Computed values

* sinoite (disilicon dinitride oxide), nitrogen vacancy paired with an oxygen-on-nitrogen antisite defect, charge state 0: r2SCAN (remark: such values missed their lab check; the frozen core may make Si's shifts 10 to 20% too large) initial-state Si 2p binding-energy shift from the perfect crystal (one atom 1.3 Å from the defect's centre) -0.35 eV, initial-state Si 2p binding-energy shift from the perfect crystal (one atom 1.9 Å from the defect's centre) -0.16 eV, initial-state Si 2p binding-energy shift from the perfect crystal (one atom 2.4 Å from the defect's centre) 0.14 eV, initial-state Si 2p binding-energy shift from the perfect crystal (one atom 3.0 Å from the defect's centre) 0.20 eV, initial-state Si 2p binding-energy shift from the perfect crystal (one atom 3.4 Å from the defect's centre) -0.66 eV, initial-state Si 2p binding-energy shift from the perfect crystal (one atom 3.5 Å from the defect's centre) -0.19 eV
* P63mc GaN containing 1.2×10²¹ cm⁻³ of S_N substitutional defects (2.78% of N sites), neutral dopants in a periodic supercell, undoped r2SCAN lattice parameters, without SOC: r2SCAN (remark: not checked against measurements) Fermi level above the conduction band edge (undoped host with as many electrons in rigid bands) 1.338 eV, density of states at the Fermi level (undoped host with as many electrons in rigid bands) 2e+21 per eV per cm³
* bare TiN(100), Ru atom (bonded to 4 O, and to N of the surface) of intact adsorbed RuO4, coverage 0.86 per nm²: RPBE ΔSCF on r2SCAN+rVV10 geometries (remark: its lab check passed, but had no case like this; partly dissociated, with a bond stretched by over 18%; its calibration, in a metal, may not carry over; less sure for a transition metal in a compound) core-level Ru 3d5/2 binding energy (from the Fermi level, calibrated to one measured line) 280.40 eV
* amorphous WO<sub>3</sub> with 4.1 OH/nm² (model of the native oxide on W), reaction SiMe2(NMe2)2 → SiMe2(NMe2)* + NMe2* (SiMe2(NMe2)2 = bis(dimethylamino)dimethylsilane), in-plane cell area 1.46 nm²: optB88-vdW//r2SCAN+rVV10 (remark: r2SCAN+rVV10 missed its lab check on barriers; one patch of a glass that a learned potential made) activation barrier (from the adsorbed state) 0.73 eV, transition-state energy (relative to the separated reactants) -0.67 eV